With HSE06, we obtain for tantalum niobium vanadium nitride (TaNbVN3) [Cm] (remark: doubtful: it includes the strain energy of another functional's geometry) an E_f of -1.3 eV/atom.

Calculations on calcium thorium sulfide (Ca2ThS4) [Cmmm] with r2SCAN+D3(BJ)-ATM yield an average volume per atom of 27 Å^3/atom.

With r²SCAN, we obtain for tantalum molybdenum nitride (TaMoN) [P4/nmm] a bulk resistivity at room temperature of 13 μΩ cm.

With LDA, we obtain for the V-Co compound VCo [Cmmm] a density of states within about 0.4 eV of the Fermi energy of 1.212 states/eV per atom.